r²SCANh predicts that barium tritelluride [P-421m] has a computed direct gap Eg^dir of 1.65 eV, a bandgap calculated with spin–orbit coupling (SOC) of 1.51 eV, a calculated density of 5.96 g/cm³ and a decomposition energy ΔEd (compound minus competing phases) of 7 meV per atom.

DD-r²SCANH with spin-orbit coupling predicts that Bi2(SeO3)3 [P21/c] has a computed electronic band gap of 4.84 eV.

DFT (r2SCAN) gives AgCd2GaO4 [I-42m] a formation enthalpy of -1.25 eV atom⁻¹.

Meep, on r²SCAN predicts that Tb3Ag3Ga8 [Immm] has a 365 nm extinction ratio as a wire-grid polarizer of 33.6 dB and a wire-grid transmittance T at λ = 365 nm of 70 %.